First-principles data

According to r²SCAN+rVV10, cubic Ca2 Pd1 Sb1 (space group Fm3̄m) has a width of the central 80% of the occupied Pd d states of 1.63 eV. According to r²SCAN+rVV10, half-Heusler MgPdSb has a width of the central 80% of the occupied Pd d states of 2.79 eV.